First-principles data

The (100) surface of TlIn4I5 (space group Immm) (9.6 Å film) was studied in DFT-r2SCAN, where its conduction band minimum below the vacuum level equals 2.7 eV. HfGeO4(100) surface (space group P4/nbm) (10.2 Å film) was studied in DFT-r2SCAN, where its conduction band minimum below the vacuum level equals 3.6 eV. A sheet of TlCdFBr2 (space group P21/m) (2 layers) was studied in r²SCAN-L, where its conduction band minimum below the vacuum level equals 3.1 eV. The (100) surface of vanadium bismuth oxide (VBiO3) (space group Pnma) (8.4 Å film) was studied in LDA+U, where its conduction band minimum below the vacuum level equals 3.9 eV. The (010) surface of strontium calcium indium arsenide (Sr2CaIn2As4) (space group C2/m) (8.5 Å film) was studied in mTASK, where its conduction band minimum below the vacuum level equals 3.1 eV. SrZrPI(11-20) surface (space group R3m) (8.1 Å film) was studied in rMS-RPBEl, where its conduction band minimum below the vacuum level equals 2.0 eV. The (010) surface of Mg2Zn2S3Te (space group Cm) (10.0 Å film) was studied in r²SCAN-L, where its conduction band minimum below the vacuum level equals 3.2 eV. Within DFT-PBEsol, BaAg2SnS2Se2(100) surface (space group C2) (12.3 Å film) is found to have a conduction band minimum below the vacuum level of 4.1 eV. Sr3SiO(100) surface (space group Pnma) (10.6 Å film) was studied in DFT-HSE06, where its conduction band minimum below the vacuum level equals 1.5 eV. Within DFT-r2SCAN, Ag3AsS4(100) surface (space group I-42m) (11.3 Å film) is found to have a conduction band minimum below the vacuum level of 4.9 eV. A sheet of YI3 was studied in DFT (LDA), where its conduction band minimum below the vacuum level equals 3.8 eV. Within DFT (LDA), ordered AlP0.6Sb0.4(100) surface (space group Imm2) (8.1 Å film) is found to have a conduction band minimum below the vacuum level of 4.4 eV.